DFT results

1. orthorhombic ordered In0.75Ga0.25Te (space group Pmmm): r2SCAN meta-GGA electronic density of states near the Fermi level (within about 0.4 eV) 0.380 states/eV per atom
2. orthorhombic LaRuIrAsP (space group C222_1): r2SCAN meta-GGA electronic density of states near the Fermi level (within about 0.4 eV) 0.464 states/eV per atom
3. orthorhombic PbSn2HgTe4 (space group Pmmm): OFR2 electronic density of states near the Fermi level (within about 0.4 eV) 0.291 states/eV per atom
4. trigonal Hf3Co2Ga4 (space group P3), neutral vacancy on the cobalt sublattice (next to 3 Ga and 6 Hf), periodic cell with 27 atoms: HISS electronic density of states near the Fermi level (within about 0.4 eV) 0.303 states/eV per atom
5. L12 VRh3, tungsten substitutional on vanadium, sublattice concentration 1/8: N12 electronic density of states near the Fermi level (within about 0.4 eV) 0.824 states/eV per atom
6. orthorhombic HfZrSn (space group Pnma): DFT (PBEsol) electronic density of states near the Fermi level (within about 0.4 eV) 0.799 states/eV per atom, VRH shear modulus G 56.16 GPa, isotropic Young's modulus in the Voigt–Reuss–Hill (VRH) scheme 145.7 GPa, Poisson's ratio ν_H in the Hill approximation 0.297, polycrystalline P-wave velocity 4.389 km s⁻¹, transverse wave speed c_T in a polycrystalline solid 2.359 km s⁻¹
7. PdNi3Au3In3 (space group P3m1), neutral Ni vacancy (next to 5 Au, 3 In and 3 Ni), 30-atom cell: r2SCAN meta-GGA electronic density of states near the Fermi level (within about 0.4 eV) 0.513 states/eV per atom
8. YPt2Ge (space group P63/mmc), Pd substituting for Pt, 1 in 16: DFT (PBEsol) electronic density of states near the Fermi level (within about 0.4 eV) 0.400 states/eV per atom
9. AlB2-type TiB2, oxygen substitutional on boron, sublattice concentration 1/16: OFR2 electronic density of states near the Fermi level (within about 0.4 eV) 0.257 states/eV per atom
10. monoclinic Sc6As2PSb3 (space group C2/m): SOGGA11 electronic density of states near the Fermi level (within about 0.4 eV) 0.228 states/eV per atom, energy relative to the composition-weighted average of Sc2AsSb and Sc2PSb in their R-3m forms 1.638 meV atom⁻¹
11. rhombohedral NbMo7 (space group R-3m), neutral niobium-on-molybdenum antisite defect (site 1 of 3), periodic cell with 32 atoms: HSE06 hybrid DFT electronic density of states near the Fermi level (within about 0.4 eV) 0.398 states/eV per atom
12. monoclinic Zr2Ta2WC5 (space group C2/m), boron substitutional on carbon (next to 3 Ta and 3 Zr), sublattice concentration 1/15: r²SCAN+D3(BJ) electronic density of states near the Fermi level (within about 0.4 eV) 0.256 states/eV per atom
13. orthorhombic Ti3VSi2Ge2 (space group Pmmm), neutral vacancy on the silicon sublattice, periodic cell with 32 atoms: DFT (PBEsol) electronic density of states near the Fermi level (within about 0.4 eV) 0.755 states/eV per atom
14. rhombohedral PtCu3Al (space group R3m), neutral platinum-on-aluminum antisite defect, periodic cell with 35 atoms: r²SCAN+SOC electronic density of states near the Fermi level (within about 0.4 eV) 0.354 states/eV per atom
15. tetragonal CrAu6In (space group P4/mmm), cobalt substitutional on chromium, sublattice concentration 1/4: DFT (PBEsol) (remark: not the ground state) electronic density of states near the Fermi level (within about 0.4 eV) 0.503 states/eV per atom, spin polarisation in the vicinity of the Fermi level -14.79 %, total spin moment per cell 13.47 Bohr magnetons, largest atomic spin magnetic moment 3.707 Bohr magnetons
16. V2RuSi2 (space group P4/mbm): DFT (PBEsol) electronic density of states near the Fermi level (within about 0.4 eV) 0.964 states/eV per atom
17. monoclinic Y6PSe3S2 (space group C2/m): r²SCAN+rVV10 electronic density of states near the Fermi level (within about 0.4 eV) 0.358 states/eV per atom
18. Co2Pt5Ni5 (space group C2/m), neutral Co vacancy, 36-atom cell: optPBE-vdW electronic density of states near the Fermi level (within about 0.4 eV) 1.400 states/eV per atom, spin polarisation in the vicinity of the Fermi level -38.48 %, total spin moment per cell 23.34 Bohr magnetons, largest atomic spin magnetic moment 1.920 Bohr magnetons
19. orthorhombic Pt2CuAl (space group Pmmm), neutral vacancy on the aluminum sublattice, periodic cell with 32 atoms: HSE06 hybrid DFT electronic density of states near the Fermi level (within about 0.4 eV) 0.236 states/eV per atom
20. tetragonal Ca2Pt7GaP3 (space group I-4m2), neutral oxygen interstitial, periodic cell with 26 atoms: DFT (PBEsol) electronic density of states near the Fermi level (within about 0.4 eV) 0.339 states/eV per atom
21. orthorhombic VCoAs (space group Pnma): DFT-LDA electronic density of states near the Fermi level (within about 0.4 eV) 1.024 states/eV per atom, spin polarisation in the vicinity of the Fermi level 10.26 %, largest atomic spin magnetic moment 0.336 Bohr magnetons
22. cubic Co2Al3Si (space group Fd-3m): DFT-LDA electronic density of states near the Fermi level (within about 0.4 eV) 0.344 states/eV per atom
23. TiCu3O4 (space group Cm), Ni substituting for Cu (3-fold site), 1 in 9: r2SCAN meta-GGA electronic density of states near the Fermi level (within about 0.4 eV) 0.320 states/eV per atom, spin polarisation in the vicinity of the Fermi level -17.93 %, total spin moment per cell 1.986 Bohr magnetons, largest atomic spin magnetic moment 1.702 Bohr magnetons
24. trigonal TaWN2 (space group P3m1), selenium substitutional on nitrogen (next to 4 W), x_Se = 25%: DFT (PBEsol) electronic density of states near the Fermi level (within about 0.4 eV) 0.458 states/eV per atom